- C4H3N3 (Pc, no. 7), +3% [001] uniaxial strain: HSE06+D3 calculated bandgap 5.45 eV
- Mg2In6N (Fm-3m): DFT (PBEsol) calculated bandgap 0.00 eV
- Ge2H12Ga2N2 (P2_1/c, no. 14): HISS calculated bandgap 5.08 eV
- KAg2PO4 (I-42m, no. 121): LC-ωPBE calculated bandgap 8.03 eV
- SrWO4 (P2/c), -1.5% uniaxial strain along [001]: HSE06 hybrid DFT calculated bandgap 4.72 eV
- CaI2 (Pnma): HSE06 hybrid DFT calculated bandgap 4.82 eV [measured: CaI2 (P-3m1): band gap = 6.0 eV]
- Mn2CoAl (F-43m), -1.5% biaxial strain in the (110) plane: DFT (PBEsol) (remark: doubtful) calculated bandgap 0.00 eV
- NbMnAl (P63/mmc): HISS calculated bandgap 0.00 eV
- Cu2HgGeSeTe3 (Cm), +2.4% biaxial strain in the (001) plane, other dimensions held: HSE06 hybrid DFT (remark: doubtful) calculated bandgap 0.23 eV
- YPt2Ge2 (P4/nmm, no. 129), pressure: 9 GPa: HSE06 hybrid DFT calculated bandgap 0.00 eV
- Nb3V5Ag (Imm2, no. 44): r2SCAN meta-GGA calculated bandgap 0.00 eV
- MnFeNi4Ga2 (P4/mmm), +3% uniaxial strain along [001]: HSE06 hybrid DFT (remark: doubtful: it relaxed to a cell whose proportions differ from the given one's by over 8%) calculated bandgap 0.00 eV